Calculated properties

We ran r²SCAN on the zirconium zinc germanide ZrZn2Ge2 (Cmcm) and found that its Im ε_inter at ħω = 3 eV is 21 and its Im ε_inter at ħω = 5 eV is 10.
We ran r²SCAN on intermetallic BaRh2Zn3 (P6/mmm) and found that its Im ε_inter at ħω = 0.5 eV is 47, its Im ε_inter at ħω = 0.75 eV is 35, its Im ε_inter at ħω = 1 eV is 28, its Im ε_inter at ħω = 1.25 eV is 27, its Im ε_inter at ħω = 1.5 eV is 18 and its Im ε_inter at ħω = 2 eV is 14.
When Fe6GeSi (P4/mmm) is calculated with r²SCAN, the Im ε_inter at ħω = 3 eV is 11 and the Im ε_inter at ħω = 5 eV is 8.2.
When TiCoIrGa (F-43m) is calculated with r²SCAN, the Im ε_inter at ħω = 0.5 eV is 33, the Im ε_inter at ħω = 0.75 eV is 25, the Im ε_inter at ħω = 1 eV is 12, the Im ε_inter at ħω = 1.25 eV is 10, the Im ε_inter at ħω = 1.5 eV is 15 and the Im ε_inter at ħω = 2 eV is 14.
We ran r²SCAN on intermetallic Mg5AgAu4 (P4/mmm) and found that its Im ε_inter at ħω = 0.5 eV is 33, its Im ε_inter at ħω = 0.75 eV is 19, its Im ε_inter at ħω = 1 eV is 20, its Im ε_inter at ħω = 1.25 eV is 24, its Im ε_inter at ħω = 1.5 eV is 31 and its Im ε_inter at ħω = 2 eV is 13.
When Sn2InRh2NiLa3 (Amm2) is calculated with r²SCAN, the Im ε_inter at ħω = 0.5 eV is 40, the Im ε_inter at ħω = 0.75 eV is 30, the Im ε_inter at ħω = 1 eV is 25, the Im ε_inter at ħω = 1.25 eV is 24, the Im ε_inter at ħω = 1.5 eV is 28 and the Im ε_inter at ħω = 2 eV is 21.
We ran r²SCAN on intermetallic CuAu3Ga2 (Pmmn) and found that its Im ε_inter at ħω = 0.5 eV is 95, its Im ε_inter at ħω = 0.75 eV is 84, its Im ε_inter at ħω = 1 eV is 47, its Im ε_inter at ħω = 1.25 eV is 34, its Im ε_inter at ħω = 1.5 eV is 30 and its Im ε_inter at ħω = 2 eV is 18.
We ran r²SCAN on the tantalum ruthenium carbide Ta2Ru6C (Fm-3m) and found that its Im ε_inter at ħω = 0.5 eV is 45, its Im ε_inter at ħω = 0.75 eV is 37, its Im ε_inter at ħω = 1 eV is 27, its Im ε_inter at ħω = 1.25 eV is 20, its Im ε_inter at ħω = 1.5 eV is 19 and its Im ε_inter at ħω = 2 eV is 21.
We ran r²SCAN on the zirconium ruthenium silicide Zr2Ru12Si7 (P-6) and found that its Im ε_inter at ħω = 0.5 eV is 95, its Im ε_inter at ħω = 0.75 eV is 54, its Im ε_inter at ħω = 1 eV is 40, its Im ε_inter at ħω = 1.25 eV is 35, its Im ε_inter at ħω = 1.5 eV is 31 and its Im ε_inter at ħω = 2 eV is 24.
When intermetallic La3Pd8Zn (R3m) is calculated with r²SCAN, the Im ε_inter at ħω = 0.5 eV is 55, the Im ε_inter at ħω = 0.75 eV is 37, the Im ε_inter at ħω = 1 eV is 30, the Im ε_inter at ħω = 1.25 eV is 30, the Im ε_inter at ħω = 1.5 eV is 29 and the Im ε_inter at ħω = 2 eV is 18.
When CrFe3 (Immm) is calculated with r²SCAN, the Im ε_inter at ħω = 0.5 eV is 50, the Im ε_inter at ħω = 0.75 eV is 42, the Im ε_inter at ħω = 1 eV is 40, the Im ε_inter at ħω = 1.25 eV is 35, the Im ε_inter at ħω = 1.5 eV is 31 and the Im ε_inter at ħω = 2 eV is 26.
We ran r²SCAN on Zr2Ni2Rh (P4/mbm) and found that its Im ε_inter at ħω = 0.5 eV is 83, its Im ε_inter at ħω = 0.75 eV is 40, its Im ε_inter at ħω = 1 eV is 34, its Im ε_inter at ħω = 1.25 eV is 32, its Im ε_inter at ħω = 1.5 eV is 29 and its Im ε_inter at ħω = 2 eV is 17.